| Compound | Space group | System | Method | Remark | Result | experimental value |
|---|---|---|---|---|---|---|
| Heusler FeCo2In | Fm-3m | - | revPBE | - | net magnetic moment 1.3 μB/atom | - |
| WC-type niobium nitride | P-6m2 | - | DFT-PBE | - | lattice constant a 2.962 Å; lattice constant c 2.884 Å; density 8.100 g/cm³; mean distance to the nearest neighbour 2.237 Å; shortest distance from Nb to another atom 2.237 Å | a = 2.95 Å (WC type, Nb-rich limit of homogeneity range); NbN (cubic, Fm-3m): density 8.47 g/cm³ (298 K) |
| CoAg2Al | P3m1 | at 10 GPa | LDA (VWN) | doubtful | net magnetic moment 0.2 μB/atom | - |
| CuO (cupric oxide) | Cmce | - | r2SCAN+rVV10 | - | density of states within about 0.4 eV of the Fermi level 0.681 states/eV per atom | - |
| TaMoS2Te2 | P-6m2 | - | DFT-PBE | - | density of states within about 0.2 eV of the Fermi level 0.573 states/eV per atom | - |
| ZrPt3Se8 | P2/m | - | LDA (VWN)+SOC | - | calculated band gap 0.0 eV | - |
| NaLi3C2O6 | C2/m | at 12 GPa | PBE+D3 | - | calculated smallest direct gap 4.532 eV | - |
| CuNi2P2O8 | P21/c | - | PBE+U | - | calculated gap between filled and empty bands at the mesh's k-points, which can be wider than the band gap (0 if under 0.1 eV) 0.94 eV | - |
| 4H-silicon carbide | P63mc | at 6 GPa | GW (G0W0 from PBE) | - | calculated smallest direct gap 4.359 eV | SiC (cubic, F-43m) at ambient pressure: smallest direct gap 6.0 eV (300 K) |
| GaAs (gallium arsenide) | - | - | DFT-r2SCAN | - | mean electron effective mass 0.05 m_e | electron mass 0.067 m_e (cubic, 300 K) |
| Y2Re4SiGeC2 | Amm2 | -3.6% biaxial strain in the (001) plane, other dimensions held | DFT-PBEsol | - | energy relative to the unstrained cell 67.98 meV/atom; mean in-plane stress, positive in tension -20.40 GPa | - |
| LiCl (lithium chloride) | F-43m | - | vdW-DF | - | formation energy -2.1 eV/atom | LiCl (Fm-3m): formation enthalpy -408.6 kJ/mol (298 K) |